Computed values

At the v2-sregTM level, monoclinic TiNa₂RbCsTe₄ in No. 3 shows a calculated band-gap energy of 1.5 eV.
At the rSCAN level, rhombohedral RuLaBa₂O₆ in No. 148 (remark: not the ground state) shows a calculated band-gap energy of 0.9 eV.
At the HSE level, AlNiF6 in R-3 (on the lattice of CrNiF6) shows a calculated band-gap energy of 3.1 eV.
At the GGA-PBEsol level, orthorhombic V₂B₃ in No. 63 (+3% [100] uniaxial strain) shows a calculated band-gap energy of 0.0 eV.
According to HSE, Ti7MnGe4 in C2/m (-0.8% biaxial strain in the (001) plane) has a calculated band-gap energy of 0.0 eV.
According to HSE, tetragonal ordered BeS₀.₅Se₀.₅ in No. 115 (-0.8% [110] uniaxial strain) has a calculated band-gap energy of 3.4 eV.
At the HSE level, Pt2P3N in P21 shows a calculated band-gap energy of 0.7 eV.
According to HSE, tetragonal RuMoBaAs₂ in No. 119 has a calculated band-gap energy of 0.0 eV.
At the HISS level, tetragonal GaSb in No. 136 shows a calculated band-gap energy of 0.9 eV. Measurements on GaSb (sphalerite, F-43m) find a band gap of 0.7 eV.
At the HSE level, orthorhombic ordered SrRu₂Si₁.₅Ge₀.₅ in No. 38 (P = 5 GPa) shows a calculated band-gap energy of 0.0 eV.
According to r²SCAN, Al3AsSb2 in P3m1 (at 1 GPa) has a calculated band-gap energy of 0.9 eV.
At the vdW-DF-C09 level, tetragonal ordered Ti₄FeZn₀.₅Cd₀.₅ in No. 139 shows a calculated band-gap energy of 0.0 eV.